A Ga atom occupying a Si lattice site in NbNiSi (P4/nmm) (1 in 8) was studied in DFT-HSE06 (remark: doubtful: it includes the strain energy of another functional's geometry), where its substitution energy equals 1.3 eV.